Calculated properties

Co5Al6 [Immm]
functional: DFT-r2SCAN
energy of formation: -0.5 eV/atom

Cd$_3$SnP$_2$S$_2$ [Pmc2$_1$, no. 26]
functional: r2SCAN+rVV10
energy of formation: -0.5 eV/atom

Zn$_4$As$_2$Se [P3m1, no. 156]
functional: r2SCAN+rVV10
energy of formation: -0.3 eV/atom

Ba$_6$Si$_2$OS [C2/m, no. 12]
functional: r2SCAN+rVV10
net moment: 0.0 μB/atom

Na$_2$Mg$_6$(CO$_3$)$_7$ [P$\bar{3}$c1, no. 165]
functional: DFT-HSE06
volume: 10 Å³/atom

Tl$_2$Sn$_2$TaO$_5$ [Cmmm, no. 65]
functional: DFT-r2SCAN
density: 7.17 g/cm³
energy above competing phases: 234 meV/atom
cohesive energy: 4.85 eV/atom
states at Fermi level: 0.20 per eV per atom

Mn$_2$CoZn [P4$_2$/mnm, no. 136]
functional: DFT-r2SCAN
shear modulus: 64 GPa
Young's modulus: 159 GPa

HfW$_4$O$_{12}$ [P$\bar{1}$, no. 2]
functional: r2SCAN+U
volume: 12 Å³/atom

CuTaO$_3$ [R$\bar{3}$c, no. 167]
functional: r2SCAN+U
volume: 11 Å³/atom

SiN$_2$ [Pa$\bar{3}$, no. 205]
functional: r2SCAN+rVV10
volume: 7 Å³/atom

ordered CdTe$_{0.5}$Se$_{0.5}$ [Pmc2$_1$, no. 26]
functional: r2SCAN+rVV10
bulk modulus: 48 GPa

CuCoInO$_4$ [P4$_1$22, no. 91]
functional: r2SCAN+U
density: 6.30 g/cm³
energy above competing phases: 87 meV/atom